Simulation summary

r²SCAN+rVV10 run on AgAl₂AsSe₂ in I-4m2 finished: ρ = 4.59 g cm⁻³, formation energy with respect to competing phases = 34 meV per atom, cohesive energy per atom = 3.84 eV/atom